[r2SCAN] indium zinc oxide (amorphous, 1 In per 3 Zn), O atom (bonded to 1 In and 3 Zn; 3.63 Å from the defect) at interstitial H (charge +1; as a hydroxyl; nearest metals Zn at 2.2 Å, Zn at 2.5 Å, In at 2.7 Å, In at 2.8 Å and Zn at 2.8 Å) (remark: such values missed their lab check; a learned potential made the glass): C_Q(¹⁷O) = 3.59 MHz, asymmetry parameter of the nuclear quadrupole interaction = 0.12
[HSE06 on r2SCAN geometries] gallium zinc oxide (amorphous, 5 Ga per 1 Zn), O atom (bonded to 3 Ga at 1.89 to 1.92 Å), sample 8, generated by quenching, no defect introduced (remark: such values missed their lab check; a learned potential made the glass): C_Q(¹⁷O) = 6.05 MHz